Calculated properties

GGA-PBEsol predicts that ordered LiNbSe0.5S2.5 [Cm] has a ΔEf of -1.1 eV per atom. HSE predicts that RbLi2BiCl6 [R-3] (remark: doubtful: it includes the strain energy of another functional's geometry) has a ΔEf of -1.6 eV per atom. MS0 gives Cd6ZnS2Se5 [R3m] (remark: doubtful: it includes the strain energy of another functional's geometry) a ΔEf of -0.6 eV per atom. HSE gives CuGa4AlTe8 [P-42m] a ΔEf of -0.4 eV per atom. HSE gives ordered Sr0.5Ca0.5Sn2O5 [P1] a ΔEf of -2.0 eV per atom. HSE gives β-ZrSi [Cmcm] a ΔEf of -1.0 eV per atom. Measurements on ZrSi (orthorhombic) find a formation enthalpy of -35.4 kcal/mol. GGA-PBEsol gives K2InBiBr6 [R3] a ΔEf of -1.3 eV per atom. r²SCAN predicts that ordered Mg0.2Hg0.4Zn0.4Se [R3m] has a ΔEf of -0.7 eV per atom. r2SCAN+rVV10 predicts that Zr4NiPtGe2Si2 [Cm] (remark: doubtful: it includes the strain energy of another functional's geometry) has a ΔEf of -1.0 eV per atom. r²SCAN predicts that Pt5Cu2Al7 [Cmmm] (remark: doubtful: it includes the strain energy of another functional's geometry) has a ΔEf of -0.8 eV per atom. SCAN+rVV10 predicts that Ba2CaTcO6 [I4/m] has a ΔEf of -2.8 eV per atom. GGA-PBEsol gives Cd5Zn2S6Se [R3m] a ΔEf of -0.6 eV per atom. LDA gives V6NiBi2 [P-62m] a ΔEf of 0.2 eV per atom. LDA gives WIr5 [Amm2] (remark: doubtful: it includes the strain energy of another functional's geometry) a ΔEf of -0.2 eV per atom. rev-vdW-DF2 predicts that Sn2GeS6 [R-3] has a ΔEf of -0.4 eV per atom. GGA-PBEsol gives W3Ti2Si2C7 [R3m] a ΔEf of 0.2 eV per atom.